gamma-CuMoO4 (space group P-1) was studied in r²SCAN, where its highest spin moment of any atom equals 0.690 μB.

Na2PbMnBr6 (sodium lead manganese bromide) (space group R3, rhombohedral) was studied in r²SCAN, where its highest spin moment of any atom equals 4.611 μB.

Within LDA+U, Cs2NaCrF6 (cesium sodium chromium fluoride) (space group Fm-3m, cubic) is found to have a highest spin moment of any atom of 2.811 μB.

Within r²SCAN, N replacing O (N_O) (6-fold site) in Ca4O3F2 (space group C2/m, monoclinic) (1/9 substitution) (remark: doubtful: two programs disagree under PBEsol) is found to have a highest spin moment of any atom of 0.807 μB.

Ca2RuCuO6 (calcium ruthenium copper oxide) (space group R3, rhombohedral) was studied in GGA-PBEsol, where its highest spin moment of any atom equals 1.103 μB.

Within MS1, the (11-20) face of Sr2CoCuP2 (strontium cobalt copper phosphide) (space group P-6m2, hexagonal) (7.8 Å thick) is found to have a highest spin moment of any atom of 1.854 μB.

HfMoSn2Se8 (hafnium molybdenum tin selenide) (space group C2/m, monoclinic) was studied in HSE, where its highest spin moment of any atom equals 1.660 μB.

Y6IrO12 (yttrium iridium oxide) (space group R-3, rhombohedral) was studied in r²SCAN, where its highest spin moment of any atom equals 1.407 μB.